DFT results

Formula	Symmetry	Case	Method	Remark	Surface energy per unit area [J m⁻²]
rhombohedral W3N(20-25) surface	R-3c	-	r2SCAN	-	2.8
orthorhombic HfZrO(110) surface	Cmmm	-	r2SCAN	-	1.7
monoclinic Hf5Zr2N2(20-3) surface	C2/m	-	r2SCAN	-	1.7
InAlO3	R3m	(01-15) surface	r2SCAN	-	1.1
hexagonal BaGe3(10-10) surface	P63/mmc	-	r2SCAN	-	0.5
hexagonal MnS(20-23) surface	P63/mmc	-	r2SCAN+U	-	0.7
BiGaO4	Cmmm	(331) surface	r2SCAN	-	0.8
TlBa2NbO6	Fm-3m	(210) surface	r2SCAN	-	1.0
orthorhombic BaLaNb2O3N3(100) surface	Pmc21	-	r2SCAN	perhaps lowered by a distortion	1.1
rhombohedral Y7ZrW4N16(11-26) surface	R-3m	-	r2SCAN	-	1.4
MgCoIn2	P42/mnm	(111) surface, no spin	PBEsol	-	1.1
tetragonal Zr2Ir2GeTe(112) surface	P-4m2	-	PBEsol	-	1.8